Computed values

Task: estimate the SG4 result for Si (Ia-3, #206) (at 2 GPa).
Answer: lowest optical phonon at the zone centre (negative if imaginary) 125.4 cm⁻¹

Task: estimate the HSEsol result for GaLiTiZn (Pmmm, #47).
Answer: lowest optical phonon at the zone centre (negative if imaginary) 79.31 cm⁻¹